{"compound": "CuInSnO₄", "space_group": "No. 26", "method": "PBEsol", "a-axis length [angstrom]": 3.195, "unit cell dimension b [angstrom]": 9.703, "unit-cell parameter c [angstrom]": 5.369, "mass density [g/cm^3]": 7.204, "mean nearest-neighbor separation [angstrom]": 2.109}
{"compound": "AlBN₂", "space_group": "No. 160", "method": "PW91", "cell volume per atom [Å3/atom]": 8.4}
{"compound": "PbTi₂SnO₆", "space_group": "No. 99", "method": "PBEsol", "second-order elastic constant C13 [GPa]": 66.00, "second-order elastic constant C33 [GPa]": 47.01, "second-order elastic constant C44 [GPa]": 41.57, "ν_H": 0.268, "aggregate compressional wave velocity V_P [km/s]": 4.348, "transverse wave speed c_T in a polycrystalline solid [km/s]": 2.447}
{"compound": "diamond-cubic germanium", "space_group": "No. 227", "measured": "bulk modulus 77 GPa (diamond structure, single crystal)", "method": "PBE", "incompressibility [GPa]": 57}
{"compound": "Pb3Hf2SnO9", "space_group": "Pm", "method": "PBEsol", "remark": "doubtful: it relaxed to a cell whose proportions differ from the given one's by over 8%", "ΔE_f [eV/atom]": -2.28}
{"compound": "NiFe", "space_group": "R-3m", "measured": "Fe0.5Ni0.5 (alloy, Fm-3m): ordered moment 2.54 μB (single crystal, for Fe, 300 K, disordered, neutron scattering)", "method": "PBE", "electronic DOS in a window of about ±0.2 eV centered on the Fermi energy [states/eV per atom]": 0.904, "mean Fermi speed [10⁵ m/s]": 3.494, "spin polarization near the Fermi level [%]": -60.87, "maximum site-projected spin moment [Bohr magnetons]": 2.526}
{"compound": "InScZnO₄", "space_group": "No. 160", "system": "+3% uniaxial strain along [1-100], other dimensions held", "method": "PBEsol", "CBM effective mass [m0]": 0.25}
{"compound": "TaS", "space_group": "P63/mmc", "method": "LDA+SOC", "electronic DOS in a window of about ±0.2 eV centered on the Fermi energy [states/eV per atom]": 0.618, "mean Fermi speed [10⁵ m/s]": 5.588}